Relaxed structures from a DFT study of Cr on Ga's site at the As core of the perfect 60° dislocation in GaAs (F-43m)

They can include metastable forms and reference structures, such as a clean host or a free molecule. Learned potentials proposed many of the starting structures, and made any amorphous part.

The defect in the dipole's cell (As288CrGa287, charge -1, net moment 4 μB), relaxed in r2SCAN:
576
Lattice="18.9511 -19.7375 -0.8986 22.6495 19.7375 0.508 0 0 16.0337" pbc="T T T"
As 24.815 -0.429 -0.223
As 23.007 -3.704 0.018
Ga 18.317 -2.876 0.001
Ga 25.313 -2.865 0.02
Ga 23.177 -6.167 0.146
As 16.08 -3.752 0.084
As 20.675 -16.864 0.198
Ga 23.066 -16.043 0.178
As 23.206 -13.566 0.23
As 25.609 -10.264 0.236
Ga 20.933 -9.453 0.223
As 20.872 -6.991 0.167
As 27.956 -6.906 0.213
Ga 16.261 -6.191 0.224
As 30.334 -3.424 0.193
Ga 16.138 -16.036 0.262
As 16.286 -13.581 0.323
Ga 25.566 -12.758 0.25
Ga 18.592 -12.742 0.262
As 18.628 -10.285 0.266
Ga 27.953 -9.425 0.278
Ga 30.298 -5.98 0.277
Ga 14.07 -9.477 0.383
As 14.005 -7.055 0.385
As 11.788 -10.295 0.506
Ga 11.651 -3.039 0.454
Ga 32.878 -2.733 0.495
As 11.178 -0.671 0.488
Ga 9.477 -6.379 0.622
As 7.163 -7.056 0.722
As 9.473 -4.003 0.743
As 40.454 -0.437 0.65
As 33.509 -0.315 0.735
Ga 35.924 0.445 0.688
As 36.473 2.866 0.833
Ga 5.178 -2.853 0.87
Ga 1.243 0.435 1.014
Ga 32.143 3.966 1.006
Ga 34.45 7.038 0.957
As 5.721 -0.437 1.06
Ga 8.143 0.334 1.115
As 8.83 2.755 1.15
As 29.906 3.106 1.143
As 32.136 6.354 1.057
Ga 27.562 7.072 1.239
Ga 29.815 10.277 1.162
Ga 11.348 3.45 1.273
As 11.316 6.012 1.255
Ga 13.647 6.929 1.331
As 13.657 9.454 1.279
As 27.523 9.491 1.256
Ga 25.335 13.592 1.336
Ga 25.44 3.744 1.414
As 18.403 6.157 1.412
As 25.312 6.188 1.354
Ga 20.708 6.985 1.406
As 20.669 9.446 1.377
Ga 16 10.277 1.351
Ga 22.973 10.283 1.351
As 23.03 12.739 1.379
As 16.064 12.766 1.355
Ga 18.426 13.561 1.396
As 25.507 16.041 1.415
As 16.248 2.837 1.469
As 23.205 2.863 1.507
Ga 18.546 3.69 1.497
As 18.627 16.024 1.455
Ga 21.006 16.867 1.457
As 14.458 -0.542 1.558
Ga 16.677 0.389 1.685
Ga 23.608 0.423 1.736
As 21.352 -0.437 1.754
As 28.268 -0.352 1.781
As 19.508 -3.714 2.028
Ga 21.783 -2.877 1.991
As 26.597 -3.648 2.07
Ga 14.933 -2.928 2.084
Ga 28.944 -2.764 2.126
Ga 30.269 0.902 2.074
Ga 19.56 -16.027 2.21
Ga 22.054 -12.739 2.235
As 22.097 -10.269 2.23
Ga 24.424 -9.446 2.229
As 17.417 -7.013 2.229
As 24.384 -6.969 2.168
Ga 19.694 -6.169 2.163
Ga 26.711 -6.128 2.193
As 17.218 -16.883 2.252
As 19.721 -13.565 2.259
Ga 15.191 -12.73 2.342
As 29.118 -10.308 2.299
Ga 17.487 -9.46 2.276
As 31.474 -6.878 2.311
As 15.203 -10.295 2.372
Ga 12.877 -6.279 2.422
As 12.763 -3.872 2.423
Ga 10.644 -9.534 2.536
Ga 33.853 -6.117 2.454
As 34.016 -3.632 2.505
As 10.62 -7.139 2.593
Ga 36.456 -2.86 2.565
Ga 6.078 -6.207 2.749
As 36.983 -0.431 2.679
Ga 39.372 0.421 2.662
As 6.166 -3.777 2.848
Ga 8.474 -3.099 2.784
Ga 32.576 0.729 2.783
Ga 35.474 3.783 2.858
As 35.549 6.204 2.937
As 2.276 -0.415 3.035
As 33.18 3.083 2.977
As 9.081 -0.737 3.112
Ga 4.656 0.439 3.054
As 5.219 2.867 3.102
Ga 7.667 3.632 3.139
Ga 30.999 7.11 3.085
As 30.967 9.509 3.142
Ga 28.761 3.9 3.165
As 7.763 6.125 3.168
As 28.719 6.306 3.225
Ga 10.142 6.897 3.238
As 12.665 2.703 3.314
As 24.113 9.457 3.347
Ga 12.486 10.327 3.262
Ga 26.395 10.306 3.276
As 26.428 12.74 3.323
Ga 13.141 0.228 3.43
As 26.594 2.915 3.424
Ga 14.98 3.635 3.429
As 14.875 6.125 3.359
As 21.881 6.162 3.415
Ga 17.2 6.968 3.401
Ga 24.159 7.009 3.362
As 17.177 9.447 3.364
Ga 19.506 10.266 3.381
As 19.571 12.731 3.397
Ga 21.901 13.566 3.391
Ga 24.436 16.89 3.431
As 19.76 2.861 3.526
Ga 22.033 3.706 3.497
As 22.098 16.023 3.455
As 17.901 -0.444 3.735
Ga 20.155 0.414 3.723
Ga 27.033 0.5 3.731
As 24.811 -0.428 3.788
As 23.003 -3.702 4.028
Ga 18.333 -2.879 4.018
Ga 25.31 -2.864 4.029
As 16.101 -3.755 4.106
As 20.658 -16.86 4.214
Ga 23.04 -16.025 4.211
As 23.198 -13.556 4.245
As 25.607 -10.266 4.245
Ga 20.931 -9.454 4.234
As 20.869 -6.99 4.177
As 27.955 -6.911 4.22
Ga 16.27 -6.195 4.237
Ga 23.174 -6.165 4.156
As 30.334 -3.427 4.201
Ga 16.141 -16.037 4.273
As 16.285 -13.581 4.334
Ga 25.56 -12.759 4.266
Ga 18.592 -12.743 4.274
As 18.625 -10.284 4.278
Ga 27.953 -9.433 4.284
Ga 30.297 -5.984 4.284
Ga 14.077 -9.488 4.397
As 14.019 -7.069 4.407
Ga 11.649 -3.029 4.439
As 11.155 -0.652 4.431
As 11.795 -10.307 4.512
Ga 32.879 -2.734 4.503
Ga 9.479 -6.386 4.621
As 7.163 -7.06 4.726
As 9.476 -4.007 4.74
As 40.429 -0.436 4.665
As 33.513 -0.316 4.743
Ga 35.93 0.445 4.698
As 36.475 2.867 4.843
Ga 5.172 -2.859 4.872
Ga 1.2 0.443 5.043
Ga 32.143 3.965 5.013
Ga 34.454 7.029 4.964
As 5.704 -0.441 5.064
Ga 8.128 0.327 5.053
As 29.906 3.105 5.15
As 32.137 6.352 5.065
As 8.823 2.744 5.152
Ga 27.562 7.071 5.247
Ga 29.816 10.273 5.168
Ga 11.354 3.446 5.28
As 11.314 6.004 5.264
Ga 13.646 6.925 5.339
As 13.654 9.45 5.287
As 27.523 9.49 5.263
Ga 25.332 13.588 5.343
Ga 25.44 3.743 5.423
As 18.401 6.155 5.419
As 25.312 6.187 5.362
Ga 20.706 6.984 5.414
As 20.667 9.445 5.385
Ga 15.998 10.274 5.359
Ga 22.972 10.282 5.358
As 23.027 12.738 5.386
As 16.061 12.763 5.363
Ga 18.422 13.559 5.404
As 25.503 16.038 5.42
As 16.246 2.836 5.479
As 23.205 2.862 5.517
Ga 18.546 3.688 5.505
As 18.62 16.023 5.464
Ga 20.996 16.865 5.469
As 14.449 -0.546 5.565
Ga 16.671 0.387 5.689
As 21.349 -0.437 5.775
As 28.269 -0.353 5.787
Ga 23.607 0.423 5.751
As 19.51 -3.713 6.049
Ga 21.784 -2.877 6.006
As 26.597 -3.649 6.076
Ga 14.928 -2.927 6.091
Ga 28.944 -2.765 6.133
Ga 30.27 0.9 6.079
Ga 19.559 -16.027 6.234
As 22.097 -10.269 6.242
Ga 24.424 -9.446 6.239
As 17.416 -7.009 6.248
As 24.384 -6.969 6.175
Ga 19.694 -6.169 6.177
Ga 26.711 -6.129 6.199
As 17.217 -16.883 6.267
As 19.721 -13.566 6.273
Ga 22.053 -12.739 6.256
As 29.117 -10.311 6.307
Ga 17.486 -9.457 6.29
As 31.474 -6.879 6.319
Ga 15.19 -12.73 6.356
As 15.202 -10.295 6.391
Ga 12.873 -6.27 6.425
As 12.75 -3.859 6.423
Ga 10.647 -9.546 6.536
Ga 33.853 -6.118 6.464
As 34.016 -3.633 6.515
As 10.625 -7.155 6.587
Ga 36.456 -2.861 6.578
As 36.982 -0.432 6.694
Ga 39.369 0.421 6.686
Ga 6.073 -6.218 6.753
As 6.152 -3.79 6.848
Ga 8.456 -3.118 6.776
Ga 32.577 0.729 6.79
Ga 35.473 3.785 6.869
As 9.054 -0.753 7.039
As 2.262 -0.417 7.04
As 33.179 3.084 6.986
As 35.548 6.207 6.951
Ga 4.635 0.434 7.063
As 5.214 2.861 7.113
Ga 30.999 7.106 7.092
As 30.968 9.505 7.148
Ga 7.664 3.622 7.156
Ga 28.761 3.898 7.172
As 7.763 6.118 7.175
As 28.719 6.304 7.233
Ga 10.141 6.892 7.249
As 12.663 2.704 7.325
Ga 12.485 10.325 7.27
Ga 26.392 10.301 7.283
As 26.423 12.734 7.331
Ga 13.135 0.228 7.438
As 26.595 2.913 7.433
Ga 14.976 3.638 7.438
As 14.873 6.126 7.368
As 21.878 6.159 7.423
Ga 17.2 6.968 7.409
Ga 24.157 7.005 7.37
As 17.176 9.446 7.372
As 24.11 9.453 7.354
Ga 19.505 10.265 7.389
As 19.569 12.73 7.405
Ga 21.898 13.564 7.399
Ga 24.43 16.887 7.439
As 19.756 2.86 7.536
Ga 22.03 3.703 7.505
As 22.093 16.021 7.462
Ga 20.133 0.412 7.739
Ga 27.037 0.499 7.74
As 17.868 -0.441 7.755
As 24.815 -0.43 7.797
As 23.008 -3.704 8.039
Ga 18.318 -2.875 8.031
Ga 25.314 -2.866 8.038
As 16.078 -3.74 8.127
As 20.671 -16.864 8.229
Ga 23.063 -16.041 8.244
Ga 20.932 -9.453 8.245
As 20.872 -6.99 8.188
As 27.956 -6.908 8.226
Ga 23.177 -6.167 8.165
As 30.335 -3.425 8.208
Ga 16.138 -16.037 8.285
As 16.285 -13.582 8.345
As 23.206 -13.566 8.258
Ga 25.567 -12.761 8.281
Ga 18.591 -12.742 8.285
As 18.627 -10.285 8.288
As 25.61 -10.266 8.251
Ga 27.954 -9.428 8.291
Ga 16.257 -6.183 8.252
Ga 30.298 -5.981 8.291
Ga 14.068 -9.474 8.41
As 14.002 -7.05 8.423
Ga 11.628 -3.015 8.438
As 11.116 -0.64 8.378
As 11.787 -10.293 8.529
Ga 32.878 -2.733 8.512
Ga 9.48 -6.416 8.61
As 7.159 -7.07 8.73
As 9.476 -4.046 8.712
As 40.446 -0.438 8.681
Ga 35.924 0.445 8.709
As 33.509 -0.315 8.752
Ga 5.164 -2.869 8.877
As 36.473 2.867 8.853
Ga 8.092 0.328 8.968
Ga 32.143 3.967 9.022
Ga 34.45 7.04 8.978
As 5.683 -0.45 9.056
Ga 1.23 0.436 9.074
As 32.136 6.355 9.075
As 8.819 2.732 9.161
As 29.906 3.108 9.16
Ga 29.812 10.266 9.174
Ga 11.341 3.441 9.287
As 11.312 6.005 9.275
Ga 13.644 6.926 9.349
Ga 27.56 7.066 9.255
As 13.655 9.451 9.296
As 27.519 9.483 9.27
Ga 25.439 3.741 9.431
As 18.399 6.153 9.427
As 25.31 6.184 9.37
Ga 20.705 6.981 9.421
As 20.665 9.443 9.393
Ga 15.999 10.275 9.368
Ga 22.969 10.279 9.366
As 23.023 12.734 9.393
As 16.063 12.764 9.372
Ga 18.425 13.559 9.414
Ga 25.327 13.585 9.351
As 25.494 16.034 9.426
As 16.238 2.841 9.489
As 23.203 2.86 9.525
Ga 18.541 3.686 9.514
As 18.626 16.023 9.475
Ga 21.004 16.865 9.483
As 14.363 -0.519 9.627
Ga 16.617 0.388 9.71
As 21.35 -0.439 9.778
As 28.27 -0.353 9.796
Ga 23.607 0.422 9.756
Ga 21.784 -2.879 10.012
As 19.509 -3.714 10.053
As 26.6 -3.649 10.086
Ga 14.895 -2.905 10.112
Ga 28.946 -2.765 10.142
Ga 30.27 0.903 10.089
Ga 19.56 -16.029 10.241
As 22.1 -10.27 10.249
Ga 24.428 -9.449 10.247
As 24.388 -6.971 10.184
Ga 19.694 -6.169 10.183
Ga 26.714 -6.129 10.208
As 17.217 -16.884 10.274
As 19.723 -13.567 10.28
Ga 22.057 -12.739 10.262
As 29.122 -10.297 10.312
Ga 17.485 -9.457 10.296
As 17.415 -7.01 10.252
As 31.477 -6.872 10.326
Ga 15.188 -12.729 10.363
As 15.201 -10.294 10.395
Ga 12.849 -6.244 10.441
As 12.71 -3.825 10.447
Ga 33.855 -6.114 10.472
As 34.018 -3.63 10.522
Ga 10.638 -9.522 10.557
As 10.601 -7.125 10.616
Ga 36.457 -2.859 10.585
Ga 8.427 -3.202 10.735
As 36.982 -0.431 10.701
Ga 39.37 0.419 10.692
Ga 6.055 -6.237 10.757
Ga 32.575 0.73 10.8
As 6.119 -3.822 10.854
As 8.874 -0.846 10.91
Ga 35.472 3.786 10.877
As 33.178 3.085 10.995
As 35.547 6.208 10.959
As 2.319 -0.424 11.062
Ga 4.737 0.401 11.135
As 5.262 2.845 11.134
Ga 30.998 7.112 11.103
Ga 7.726 3.606 11.218
Ga 28.761 3.901 11.182
As 7.777 6.117 11.18
As 28.718 6.307 11.243
As 30.963 9.512 11.16
Ga 10.143 6.912 11.258
Ga 12.489 10.335 11.278
Ga 26.385 10.29 11.291
As 26.41 12.719 11.337
As 12.64 2.755 11.363
As 26.595 2.915 11.441
Ga 14.972 3.644 11.448
As 14.875 6.134 11.379
As 21.875 6.157 11.431
Ga 17.201 6.97 11.417
Ga 24.154 7.001 11.379
As 17.179 9.449 11.381
As 24.104 9.447 11.363
Ga 19.507 10.266 11.398
As 19.573 12.731 11.415
Ga 21.904 13.565 11.41
Ga 13.034 0.292 11.52
As 19.754 2.859 11.544
Ga 22.028 3.702 11.513
As 22.106 16.022 11.474
Ga 24.446 16.89 11.457
As 17.875 -0.443 11.747
Ga 20.137 0.412 11.738
Ga 27.037 0.5 11.747
As 24.815 -0.429 11.803
As 23.009 -3.704 12.045
Ga 18.318 -2.876 12.033
Ga 25.314 -2.865 12.046
As 16.08 -3.747 12.12
As 20.675 -16.867 12.231
Ga 23.068 -16.041 12.229
As 20.872 -6.991 12.193
As 27.957 -6.908 12.236
Ga 23.178 -6.168 12.172
As 30.336 -3.424 12.218
Ga 16.138 -16.037 12.291
As 23.21 -13.565 12.261
Ga 25.575 -12.763 12.279
Ga 18.592 -12.743 12.29
As 18.628 -10.285 12.293
As 25.612 -10.268 12.26
Ga 20.933 -9.453 12.25
Ga 27.955 -9.427 12.3
Ga 16.257 -6.188 12.254
Ga 30.299 -5.981 12.301
As 10.893 -0.651 12.274
As 16.285 -13.582 12.351
Ga 14.067 -9.475 12.412
As 14.001 -7.052 12.418
As 11.786 -10.294 12.534
Ga 11.545 -3.006 12.463
Ga 32.879 -2.733 12.52
Ga 9.454 -6.367 12.649
As 7.147 -7.061 12.745
As 40.449 -0.437 12.684
Ga 35.924 0.445 12.716
As 9.393 -3.987 12.774
As 33.51 -0.315 12.761
Ga 5.186 -2.829 12.89
As 36.472 2.867 12.86
Cr 8.476 0.188 13.048
Ga 32.142 3.968 13.031
Ga 34.449 7.039 12.984
As 5.928 -0.493 13.052
Ga 1.233 0.43 13.065
As 32.135 6.355 13.083
As 8.927 2.721 13.181
As 29.905 3.108 13.168
Ga 29.81 10.274 13.187
Ga 11.309 3.541 13.31
As 11.34 6.07 13.286
Ga 27.56 7.07 13.265
As 13.667 9.475 13.304
As 27.518 9.487 13.281
Ga 25.439 3.742 13.44
As 18.399 6.154 13.437
As 25.31 6.186 13.379
Ga 13.662 6.959 13.36
Ga 20.705 6.982 13.431
As 20.667 9.444 13.403
Ga 16.008 10.288 13.377
Ga 22.971 10.28 13.376
As 23.03 12.735 13.404
As 16.069 12.774 13.381
Ga 18.429 13.564 13.422
Ga 25.336 13.586 13.362
As 25.522 16.031 13.438
As 16.237 2.841 13.496
As 23.204 2.861 13.533
Ga 18.54 3.687 13.523
As 18.629 16.026 13.482
Ga 21.007 16.866 13.488
As 14.389 -0.532 13.581
Ga 16.631 0.389 13.692
As 21.351 -0.438 13.781
As 28.27 -0.352 13.805
Ga 23.608 0.423 13.763
Ga 21.783 -2.878 14.018
As 19.508 -3.714 14.056
As 26.599 -3.649 14.094
Ga 14.896 -2.922 14.097
Ga 30.27 0.903 14.097
Ga 19.561 -16.028 14.239
As 24.387 -6.97 14.192
Ga 19.694 -6.169 14.188
Ga 26.713 -6.128 14.216
Ga 28.945 -2.764 14.151
As 17.218 -16.884 14.28
As 19.724 -13.567 14.285
Ga 22.057 -12.739 14.262
As 22.099 -10.269 14.256
As 29.121 -10.293 14.327
Ga 17.486 -9.458 14.302
Ga 24.428 -9.448 14.253
As 17.416 -7.012 14.255
As 31.477 -6.871 14.337
Ga 15.189 -12.729 14.368
As 15.201 -10.294 14.398
Ga 12.854 -6.251 14.435
As 12.71 -3.835 14.424
Ga 33.855 -6.113 14.481
As 34.018 -3.63 14.531
Ga 10.639 -9.525 14.56
As 10.605 -7.128 14.617
Ga 36.458 -2.859 14.592
As 36.983 -0.431 14.708
Ga 39.371 0.42 14.695
Ga 6.081 -6.195 14.779
Ga 32.575 0.73 14.808
As 6.166 -3.766 14.876
Ga 8.461 -3.026 14.85
Ga 35.471 3.786 14.884
As 2.337 -0.425 15.045
Ga 4.768 0.396 15.007
As 33.178 3.085 15.003
As 35.547 6.208 14.965
As 5.267 2.845 15.113
Ga 7.726 3.622 15.121
Ga 30.998 7.112 15.111
As 9.126 -0.688 15.229
Ga 28.761 3.901 15.191
As 7.776 6.125 15.194
As 30.964 9.511 15.168
As 12.651 2.724 15.333
As 28.719 6.307 15.251
Ga 10.144 6.918 15.267
Ga 12.489 10.336 15.289
Ga 26.395 10.308 15.302
As 26.595 2.915 15.45
As 14.878 6.131 15.386
As 21.879 6.161 15.44
Ga 17.201 6.97 15.429
Ga 24.158 7.009 15.387
As 17.179 9.45 15.389
As 24.113 9.457 15.373
Ga 19.508 10.267 15.407
As 19.574 12.732 15.423
As 26.432 12.743 15.351
Ga 21.904 13.567 15.417
Ga 13.124 0.245 15.488
Ga 14.967 3.638 15.46
Ga 22.031 3.705 15.521
As 22.109 16.023 15.48
Ga 24.451 16.891 15.45
As 19.757 2.861 15.551
As 17.877 -0.442 15.745
Ga 20.139 0.412 15.74
Ga 27.037 0.5 15.756
